Formula, System, Functional, Remark, Result
antiferrodistortive strontium titanium trioxide, "substitutional Mo on the Ti site (Mo_{Ti}), net spin 1 μB at charge +1 and 2 μB at charge 0", HSE06 + one-dimensional multiphonon theory, "the carrier changes its orbital on the way; depends on the cell's size; may include a distortion of the host itself; near or past the s-wave limit, so it only shows fast capture; such values missed their lab check badly, and real capture can be far faster", "electron-capture cross section of the +1 charge state at 150 K, direct multiphonon process 1.7e-14 cm²"
wurtzite zinc monoxide, "substitutional Fe on the Zn site (Fe_{Zn}), net spin 5 μB at charge +1 and 4 μB at charge 0", HSE06 + one-dimensional multiphonon theory, "other routes probably dominate; such values missed their lab check badly, and real capture can be far faster", "hole-capture cross section of the 0 charge state at 150 K, direct multiphonon process 6.4e-24 cm²; hole-capture cross section of the 0 charge state at 450 K, direct multiphonon process 1.7e-22 cm²; C_p (300 K, direct multiphonon capture, defect charge q = 0 before capture) 2.3e-16 cm³/s; E_a of the hole-capture cross-section σ_p(T) around 300 K (initial charge state q = 0) 0.10 eV"